compound  case  theory  remark  result
reaction Al(CH3CH(CH2)CH3)(Cp)* → Al(Cp)* + CH3CH(CH2)CH3* on Al-terminated RuAl(100)  -  r2SCAN+rVV10//rev-vdW-DF2  this method puts whole depositions too far uphill  reaction energy E_rxn, non-interacting separate adsorbates 0.68 eV
amorphous Al2O3 with 7.2 OH/nm²  reaction [C2H3O2]* + MoO2Br2 → Br* + [C2H3O2]MoO2Br* at a full inhibitor layer of acetic acid (bound by AcOH + OH* → C2H3O2* + H2O; 5.4 per nm²), supercell area of 1.11 nm²  HSE06-D3(BJ)//r2SCAN+rVV10  not checked against measurements; a chelated product may be lower; includes a rearrangement of the surface; one patch of a glass that a learned potential made; other bonds change too; the reference layer relaxed to a lower form; the slab has a lower form  ΔE_r for forming the adsorbed products from the non-interacting reactants 0.27 eV
amorphous HfO2 with 6.7 OH/nm²  reaction O-H* + HfCp(OMe)3 → O-Hf(OMe)3* + CpH (HfCp(OMe)3 = (cyclopentadienyl)trimethoxohafnium) at a full inhibitor layer of bis(dimethylamino)dimethylsilane (bound by SiMe2(NMe2)2 + H* → SiC4H12N* + C2H7N; 1.7 per nm²), less one molecule per cell,, supercell area of 1.19 nm²  rev-vdW-DF2//r2SCAN+rVV10  not checked against measurements; one patch of a glass that a learned potential made  ΔE_r for forming the adsorbed products from the non-interacting reactants -1.03 eV; ΔE, separated reactants → separated products -0.49 eV
Cl-terminated Si0.5Ge0.5(100)-(2×1) surface with one Cl per dimer atom  etch step (*Ge)(*Si)SiCl2 → the surface without it + SiCl2(g) (SiCl2 leaving; once the site has reacted with 1 Cl2), cell area 1.22 nm²  rev-vdW-DF2//r2SCAN+rVV10  r2SCAN+rVV10 missed its lab check on desorption; includes the strain of a crowded layer; one random arrangement of the alloy  ΔE to the separated products 1.46 eV; ΔE_des of the gaseous product 0.27 eV
bare TiN(100)  reaction SiMe3(NEt2) → SiMe3* + NEt2* (SiMe3(NEt2) = (diethylamino)trimethylsilane), 1.16 nm² cell  rev-vdW-DF2//r2SCAN+rVV10  not checked against measurements  adsorbed-product state energy with respect to the isolated reactants (with annealing of the surface) -0.05 eV
dissociation of adsorbed CH3C(CH3)CH3 into adsorbed CH3C(CH2)CH3 and H on Ru(0001)  -  r2SCAN+rVV10//rev-vdW-DF2  not checked against measurements  reaction energy E_rxn, non-interacting separate adsorbates -0.90 eV
Mo(110) with 3.6×10¹⁴ Cl/cm² on its terrace  etch step *MoCl3 + *Cl → MoCl4(g) (the Mo is an adatom, and takes Cl from the terrace), cell area 1.12 nm²  rev-vdW-DF2//r2SCAN+rVV10  not checked against measurements; a structure isn't fully relaxed; its electronic state is in doubt  energy change of the surface reaction up to the adsorbed products, without desorption 0.09 eV
MoO2(NH)Br_ads → MoO2Br_ads + NH_ads on Mo2N(001) (β phase, Mo/N surface termination)  -  optB88-vdW//rev-vdW-DF2  this method puts whole depositions too far uphill; the program warned about an electronic state  reaction energy E_rxn, non-interacting separate adsorbates 0.10 eV
hydroxylated monoclinic ZrO2(-111) facet bearing 4.5 bridging OH groups per square nanometer  reaction BuPO3H2* → BuPO3H2 at a full inhibitor layer of butylphosphonic acid (bound by BuPO3H2 + OH* → PC4H10O3* + H2O; 4.5 per nm²), supercell area of 1.33 nm²  r2SCAN+rVV10  this method missed its lab check on layers' densities and losses  reaction energy ΔE, products fully separated 2.29 eV
dissociation of adsorbed AlHCl into AlH* and Cl* on Al-terminated Al3Ti(110)  -  r2SCAN+rVV10//rev-vdW-DF2  this method puts whole depositions too far uphill  reaction energy E_rxn, non-interacting separate adsorbates 0.36 eV
reaction C2* → 2 C* on Si-terminated hexagonal MoSi2(10-11)  -  r2SCAN+rVV10//rev-vdW-DF2  not checked against measurements  reaction energy E_rxn, non-interacting separate adsorbates -0.78 eV
dissociation of adsorbed N(CH3)3 into adsorbed CH3N(CH2)CH3 and H on Ir(111)  -  r2SCAN+rVV10//rev-vdW-DF2  not checked against measurements  reaction energy E_rxn, non-interacting separate adsorbates -0.38 eV
dissociation of adsorbed SiH2Cl2 into adsorbed SiH2Cl and Cl on Rh(211)  -  r2SCAN+rVV10//rev-vdW-DF2  not checked against measurements; a bond is so stretched that an adsorbate may be little more than its pieces; the slab's lower magnetic state isn't used  reaction energy E_rxn, non-interacting separate adsorbates -2.47 eV
elementary step Si2Cl6_ad → 2 SiCl3_ad on Si-terminated NbSi2(10-12)  -  rev-vdW-DF2  not checked against measurements  reaction energy E_rxn, non-interacting separate adsorbates -1.34 eV
β-Si3N4(0001) with 6.0 NH2 and 6.0 NH per nm²  reaction N-SiH2I* + H → N-SiHI* + H2 (hydrogen abstraction by a radical; following N-H* + SiH2I2 → N-SiH2I* + HI; the grafted Si is bonded to one NH of the surface), 1.50 nm² cell  HSE06-D3(BJ)//r2SCAN+rVV10  not checked against measurements  E(separated products) − E(separated reactants) -0.67 eV; ΔE (separated reactants → adsorbed products, before desorption) -0.75 eV; volatile by-product desorption energy 0.08 eV
surface dissociation step C2H2(ad) → 2 CH(ad) on platinum(111)  -  rev-vdW-DF2  not checked against measurements  reaction energy E_rxn, non-interacting separate adsorbates -0.65 eV